| Formula | Symmetry | System | Functional | Remark | Result | observed |
|---|---|---|---|---|---|---|
| hexagonal WNbSe4 | P-6m2, No. 187 | vanadium atom occupying a W lattice site, substitution level 1/4 | PBE+D3(BJ) | - | substitution energy -0.21 eV | - |
| monoclinic In2TeSe | C2/m, No. 12 | - | r2SCAN+D3(BJ) | - | electron effective mass 0.19 m_e | - |
| In4GaAs5 | R3m | P substituting for As (site 3 of 5), 1 in 20 | PBEsol | doubtful | substitution energy 0.12 eV | - |
| Si3CGe2 | Cm | B substituting for C (site 2 of 2), 1 in 6 | r2SCAN | - | lattice constant a 13.71 Å; lattice constant b 3.568 Å; lattice constant c 8.695 Å; mean distance from the doped site to its 4 nearest neighbours 2.057 Å; change in volume per atom 0.696 % | - |
| orthorhombic NiPtTi2Si2 (010) surface | Pmc21, No. 26 | 7.2 Å thick layer | PBE | - | work function 4.21 eV | - |
| Sn2Pt2S7Se | Cm | sheet, 2 layers | optB88-vdW | - | hole mass (harmonic mean over directions) 1.197 m_e | - |
| orthorhombic aluminum oxide chloride | Pmmn, No. 59 | atomically thin sheet, 2 monolayers | HSE06@PBE | - | calculated smallest direct gap 7.614 eV | - |
| monoclinic ZnHg2Mg2Te5 (010) surface | Cm, No. 8 | 6.8 Å thick layer | PBEsol | - | surface energy 0.29 J/m2 | - |
| gray antimony (Sb) | - | (11-20) facet, 8.8 Å thick layer | PBE+D4 | - | calculated band gap 0.00 eV | bulk Sb (amorphous): band gap = 0.1 eV |
| hexagonal dihafnium sulfide | P63/mmc, No. 194 | - | vdW-DF-cx | doubtful: it includes the strain energy of another functional's geometry | formation energy -1.19 eV/atom | - |
| tetragonal SnSiGe2 | I-42d, No. 122 | -3% biaxial strain in the (001) plane | PBEsol | - | lattice constant a 5.656 Å; lattice constant c 11.87 Å | - |
| wurtzite CdO | P63mc | (11-20) surface, 5.5 Å film | r2SCAN+rVV10 | doubtful: it includes the strain energy of another functional's geometry | surface energy 1.11 J/m2 | CdO (Fm-3m): mean surface energy = 0.5 J/m² (rough surface enthalpy from heat of dissolution of powder, heat of solution calorimetry) |